Simulation summary

| crystal | space group | case | method | result |
|---|---|---|---|---|
| trigonal W$_{2}$SSe$_{3}$ | P$\bar{3}$m1, trigonal | - | DFT (LDA) | directional harmonic mean hole mass ⟨1/m$_{h}$*⟩⁻¹ 0.810 mₑ |
| Li2H2AsCl | Pm | on the lattice of Li2H2PCl | DFT-PBE | density of electronic states g(E) within roughly 0.2 eV on either side of the Fermi level 0.060 states/eV per atom |
| trigonal TaSiCSn | P3m1, trigonal | - | rVV10 | calculated band gap 0.00 eV |
| Cu3Zn2 | R-3m | +1.5% biaxial strain in the (0001) plane | DFT-PBE | E(ε) − E(0) 3.077 meV atom⁻¹; half-trace of the in-plane stress tensor (compression negative) 2.425 GPa |